DFT results

Within HSE, a-La0.47Si0.47Ta0.06O1.8 (remark: a learned potential made the glass) is found to have a theoretical gap with tail states of 5.56 eV.

a-Si0.58La0.37Ti0.05O1.81 was studied in HSE (remark: a learned potential made the glass), where its theoretical gap with tail states equals 5.36 eV.